Calculated properties

Within HSE06, Al5 Ga2 In1 P8 in Pm, no. 6 is found to have a calculated widest gap near the Fermi level of 2.267 eV and a calculated gap between filled and empty levels of 2.267 eV. Within r2SCAN, Au1 In1 O2 in R-3m, no. 166 is found to have a lattice constant a of 3.325 Å and a lattice constant c of 18.58 Å.